CoHfSi (Pnma, No. 62), Al dopant on a Co site, 1-in-8 replacement by BEEF-vdW → substitution energy 0.83 eV